crystal & system & theory & remark & O 1s binding energy shift in the initial-state approximation, relative to the O mean in the pristine film [eV] & ΔEB(O 1s, initial state) with respect to the same site in the defect-free cell [eV] \\
\hline
amorphous InGaZnO4 (cooled at 3 K/ps) & O atom (neighbours In at 2.07 Å (which has 5 O), In at 2.11 Å (5 O), In at 2.15 Å (6 O); 2.51 Å from the defect) at an O vacancy holding one H (charge -1; as H on metal; the missing O was bonded to 1 In, 1 Ga and 2 Zn; nearest metals Ga at 1.7 Å, Zn at 1.9 Å, In at 2.4 Å, Zn at 2.5 Å and Ga at 3.5 Å) & r2SCAN meta-GGA & not checked against measurements; a learned potential made the glass; it may ionize in a larger cell; metals trap two of the electrons, and in HSE06 such forms are almost never as stable as charge +1; without the cell's charged background, about 0.2 eV higher per unit of positive charge; with the core hole its sign may differ & -0.17 & -0.95 \\